DFT results

[r2SCAN+rVV10] rhombohedral Ti7TaC4 [R3m]: near-Fermi-level density of states (DOS, window half-width ≈ 0.4 eV) = 0.537 states/eV per atom
[WC] monoclinic Pt8PdAl2 [C2/m]: near-Fermi-level density of states (DOS, window half-width ≈ 0.4 eV) = 0.727 states/eV per atom
[HISS] hexagonal Sc6MnAs2 [P-62m]: near-Fermi-level density of states (DOS, window half-width ≈ 0.4 eV) = 0.543 states/eV per atom
[DFT-PBEsol] rhombohedral TaVCrC2 [R3m]: near-Fermi-level density of states (DOS, window half-width ≈ 0.4 eV) = 0.667 states/eV per atom
[DFT-PBEsol] BaPt2Cd4 [P42/mnm], Zn substituting for Cd, 1 in 16: near-Fermi-level density of states (DOS, window half-width ≈ 0.4 eV) = 0.363 states/eV per atom
[DFT-PBEsol] Ca2MnPd9 [P4/mmm], neutral Ca vacancy, 24-atom cell: near-Fermi-level density of states (DOS, window half-width ≈ 0.4 eV) = 0.919 states/eV per atom, near-E_F spin polarization = 0.97 %, net spin magnetic moment per cell = 9.169 μ_B, maximum local spin moment = 3.951 μ_B
[DFT (r2SCAN)] CoCu7 [I4/mmm], neutral Cu vacancy (site 1 of 3), 32-atom cell: near-Fermi-level density of states (DOS, window half-width ≈ 0.4 eV) = 0.382 states/eV per atom, net spin magnetic moment per cell = 0.073 μ_B, maximum local spin moment = 1.881 μ_B
[vdW-DF2] orthorhombic Y4CuSn8 [Pmm2] (remark: doubtful): near-Fermi-level density of states (DOS, window half-width ≈ 0.4 eV) = 0.392 states/eV per atom
[SCAN+rVV10] rhombohedral HfZr2Ti5N8 [R3m], C_N (site 3 of 8), with 12.5% carbon: near-Fermi-level density of states (DOS, window half-width ≈ 0.4 eV) = 0.363 states/eV per atom
[DFT (r2SCAN)] cubic PtZn3 [Pm-3m], Co_Pt, substituted fraction x = 1/8: near-Fermi-level density of states (DOS, window half-width ≈ 0.4 eV) = 0.338 states/eV per atom
[TASK] tetragonal NbMnRu2 [P4/mmm], neutral Nb_Mn, 32 atoms/cell: near-Fermi-level density of states (DOS, window half-width ≈ 0.4 eV) = 0.455 states/eV per atom, near-E_F spin polarization = 48.13 %, net spin magnetic moment per cell = 30.82 μ_B, maximum local spin moment = 4.079 μ_B
[HSEsol] tetragonal Nb7V [I4/mmm], neutral Va_Nb (next to 13 Nb and 1 V), 32 atoms/cell: near-Fermi-level density of states (DOS, window half-width ≈ 0.4 eV) = 1.167 states/eV per atom
[hybrid DFT (HSE06)] trigonal HfZr4NbN6 [P3m1], neutral Va_Zr (site 3 of 4), 36 atoms/cell: near-Fermi-level density of states (DOS, window half-width ≈ 0.4 eV) = 0.225 states/eV per atom
[r2SCAN+SOC] Si11C [P3m1], B substituting for C, 1 in 4: near-Fermi-level density of states (DOS, window half-width ≈ 0.4 eV) = 0.077 states/eV per atom
[r2SCAN+SOC] trigonal Hf3IrAu2Al3 [P31m], neutral Va_Au, 27 atoms/cell: near-Fermi-level density of states (DOS, window half-width ≈ 0.4 eV) = 0.472 states/eV per atom
[DFT (LDA)] rhombohedral Hf2Nb2TiC5 [R3m], Ta_Ti, substituted fraction x = 1/4: near-Fermi-level density of states (DOS, window half-width ≈ 0.4 eV) = 0.294 states/eV per atom
[DFT-PBEsol] rhombohedral LaYGeSe [R3m], neutral Ge_Se, 28 atoms/cell: near-Fermi-level density of states (DOS, window half-width ≈ 0.4 eV) = 0.485 states/eV per atom
[DFT-PBEsol] cubic Ca6InO8 [Fm-3m]: near-Fermi-level density of states (DOS, window half-width ≈ 0.4 eV) = 0.675 states/eV per atom
[DFT-PBEsol] cubic La4Rh3 [I-43d], neutral La_Rh, 28 atoms/cell: near-Fermi-level density of states (DOS, window half-width ≈ 0.4 eV) = 0.774 states/eV per atom
[DFT-PBEsol] PbPdO2 [Imma], neutral Pb-on-Pd antisite, 32-atom cell (remark: doubtful: the average over energy may be far from the value at the Fermi level itself, and can even change the other way): near-Fermi-level density of states (DOS, window half-width ≈ 0.4 eV) = 0.099 states/eV per atom
[r2SCAN-L] cubic Ti4Co7Ge6 [Im-3m]: near-Fermi-level density of states (DOS, window half-width ≈ 0.4 eV) = 0.787 states/eV per atom
[r2SCAN+rVV10] Pt2Al3 [P-3m1], V substituting for Al (11-fold site), 1 in 27: near-Fermi-level density of states (DOS, window half-width ≈ 0.4 eV) = 0.215 states/eV per atom, near-E_F spin polarization = 14.24 %, net spin magnetic moment per cell = 2.066 μ_B, maximum local spin moment = 1.896 μ_B
[DFT (r2SCAN)] Al8C3N4 [R-3m], Br substituting for C (4-fold site), 1 in 9: near-Fermi-level density of states (DOS, window half-width ≈ 0.4 eV) = 0.136 states/eV per atom
[DFT (r2SCAN)] HfZr7S4 [C2/m], close pair: near-Fermi-level density of states (DOS, window half-width ≈ 0.4 eV) = 0.466 states/eV per atom, pair association energy (negative favors association) = 0.005 eV
[DFT-PBEsol] cubic LaNi4Cu [F-43m], Co_Cu, substituted fraction x = 1/4: near-Fermi-level density of states (DOS, window half-width ≈ 0.4 eV) = 1.147 states/eV per atom, near-E_F spin polarization = -25.37 %, net spin magnetic moment per cell = 4.602 μ_B, maximum local spin moment = 1.894 μ_B
[r2SCAN+D3(BJ)] monoclinic Rh3Pt4Pd [C2/m]: near-Fermi-level density of states (DOS, window half-width ≈ 0.4 eV) = 1.522 states/eV per atom
[rVV10] Pt5Se8Te2 [P-3m1], neutral Pt vacancy (site 2 of 3), 45-atom cell: near-Fermi-level density of states (DOS, window half-width ≈ 0.4 eV) = 0.341 states/eV per atom
[DFT (r2SCAN)] Ni3Sn-type Ti3In, Na_Ti, with 8.33% sodium: near-Fermi-level density of states (DOS, window half-width ≈ 0.4 eV) = 1.157 states/eV per atom
[hybrid DFT (HSE06)] monoclinic Ca3Au2Zn9 [C2/m], neutral Au_i, 28 atoms/cell: near-Fermi-level density of states (DOS, window half-width ≈ 0.4 eV) = 0.291 states/eV per atom
[GAM] rhombohedral Co2Pt2Cu3 [R3m], Ni_Pt (next to 3 Co, 3 Cu and 6 Pt), with 25% nickel: near-Fermi-level density of states (DOS, window half-width ≈ 0.4 eV) = 0.936 states/eV per atom, near-E_F spin polarization = -64.02 %, net spin magnetic moment per cell = 8.298 μ_B, maximum local spin moment = 1.984 μ_B
[LAK] orthorhombic CrO2 [Pnma], S_O (site 2 of 2), with 12.5% sulfur: near-Fermi-level density of states (DOS, window half-width ≈ 0.4 eV) = 0.328 states/eV per atom, near-E_F spin polarization = 90.63 %, maximum local spin moment = 2.488 μ_B
[hybrid DFT (HSE06)] orthorhombic Au4In5Sn3 [Fmm2], neutral Va_In (site 1 of 3), 24 atoms/cell: near-Fermi-level density of states (DOS, window half-width ≈ 0.4 eV) = 0.315 states/eV per atom